Computed values

When an ultrathin sheet of C (uniaxial strain of +4% in the sheet plane, transverse to the shortest primitive vector, no Poisson relaxation) is calculated with GFN1-xTB (tight binding), the energy relative to the unstrained cell is 45.71 meV/atom and the uniaxial stress, positive in tension is 13.50 N/m.
We ran MACE-MPA-0 (machine-learned potential) on ordered Ga₀.₅AlIn₀.₅O₃ in Cm, #8 (biaxially strained by +2% in the (001) plane) and found that its energy relative to the unstrained cell is 6.337 meV/atom and its mean in-plane stress, positive in tension is 4.692 GPa.